{"compound": "Mg6CuAg", "space_group": "#139", "method": "DFT (r2SCAN)", "enthalpy of formation [eV/atom]": -0.06}
{"compound": "CaLa2MgFe", "space_group": "#123", "method": "DFT (r2SCAN)", "enthalpy of formation [eV/atom]": 0.17}
{"compound": "CaPtGaSn", "space_group": "#36", "method": "DFT (r2SCAN)", "enthalpy of formation [eV/atom]": -0.83}
{"compound": "Nb3MoSe8", "space_group": "#6", "method": "r2SCAN+rVV10", "enthalpy of formation [eV/atom]": -0.93}
{"compound": "AgTcCl5", "space_group": "P-1", "method": "r2SCAN+rVV10", "enthalpy of formation [eV/atom]": -0.90}
{"compound": "NiCu3", "space_group": "Cmmm", "method": "DFT (r2SCAN)", "enthalpy of formation [eV/atom]": 0.06}
{"compound": "BiSc2SbO8", "space_group": "#65", "method": "DFT (r2SCAN)", "enthalpy of formation [eV/atom]": -2.35}
{"compound": "MnNiPdGa", "space_group": "#216", "method": "DFT (r2SCAN)", "enthalpy of formation [eV/atom]": -0.43}
{"compound": "rock salt americium monophosphide", "method": "DFT (r2SCAN)", "enthalpy of formation [eV/atom]": -1.34}
{"compound": "Ti10CoAs5", "space_group": "#97", "method": "DFT (r2SCAN)", "enthalpy of formation [eV/atom]": -0.88}
{"compound": "NaInNpCl6", "space_group": "P-31c", "method": "r2SCAN+rVV10", "enthalpy of formation [eV/atom]": -1.93}
{"compound": "RbSrI2Br", "space_group": "P4/mmm", "method": "r2SCAN+rVV10", "enthalpy of formation [eV/atom]": -1.91}